First-principles data

| formula | space group | system | theory | remark | electronic DOS in a window of about ±0.2 eV centered on the Fermi energy [states/eV per atom] |
|---|---|---|---|---|---|
| V5Al3 | I4/mmm | (100) surface, 5.5 Å film | r2SCAN+D3(BJ)-ATM | - | 0.874 |
| SrMg2AuGa | I4mm, #107 | (100) slab, film thickness 4.4 Å | DFT (LDA) | - | 0.649 |
| Au4Sn2Bi3 | C2/m | (001) surface, 8.1 Å film | r2SCAN+SOC | doubtful | 0.443 |
| PdAu4Al | Amm2, #38 | (010) slab, film thickness 6.0 Å | N12 | doubtful | 0.278 |